First-principles data

[DFT (PBEsol)] tetragonal SiS2 (I-42d), -3% biaxial strain in the (001) plane: bulk modulus = 30 GPa
[DFT (PBEsol)] rock-salt SrO: bulk modulus = 94 GPa; vs experimental value: bulk modulus 87.3 GPa (298 K, adiabatic)
[DFT (PBEsol)] Ga2BP3 (P3m1, trigonal): bulk modulus = 100 GPa
[DFT (PBEsol)] Ba3SrO4 (Pm-3m, cubic): bulk modulus = 81 GPa
[PET-OMAD-S (machine-learned potential)] VZn3 (Pm-3m, cubic), 4 GPa: bulk modulus = 142 GPa
[MACE-MPA-0 (machine-learned potential)] VNbCN (Pmm2, orthorhombic): bulk modulus = 336 GPa
[DFT (PBEsol)] Li2MgTl (Fm-3m, cubic): bulk modulus = 30 GPa
[PET-OMAD-S (machine-learned potential)] Na4I3Br (Pm-3m, cubic): bulk modulus = 17 GPa
[DFT (PBEsol)] TaNbC2 (P4/mmm, tetragonal): bulk modulus = 334 GPa
[PET-OMAD-S (machine-learned potential)] MgTiB4 (Pmmm, orthorhombic): bulk modulus = 175 GPa
[DFT (PBE)] Ta3NbC4 (Pm-3m, cubic): bulk modulus = 320 GPa
[DFT (PBEsol)] ScRh (R-3m): bulk modulus = 154 GPa
[DFT (PBEsol)] rock-salt NaI: bulk modulus = 17 GPa; vs experimental value: bulk modulus 14.7 GPa (powder, isothermal, static compression)
[DFT (r2SCAN)] Al2TaRu3 (P4/mmm, tetragonal): bulk modulus = 237 GPa
[DFT (PBEsol)] CaTl3 (Pm-3m, cubic): bulk modulus = 39 GPa
[SevenNet-l3i5 (machine-learned potential)] WMo3 (P2/m, monoclinic): bulk modulus = 280 GPa